Computed values

HSE06 with spin-orbit coupling predicts that ZnGa$_{2}$SiSb$_{4}$ in #121 has a conduction-band-edge spin splitting calculated with HSE06 of 6 meV, a Rashba spin-orbit coupling parameter at the bottom of the conduction band in HSE06 of 0.35 eV Å, a uniaxial spin fraction at the CB edge (HSE06) of 59 %, a HSE06-calculated overall uniaxial share of spin polarisation at the conduction band edge of 50 %, a valley splitting at the valence band maximum (HSE06) of 0.000 meV and a direct–fundamental bandgap difference ΔE$_{g}$ in HSE06 with SOC of 0.21 eV.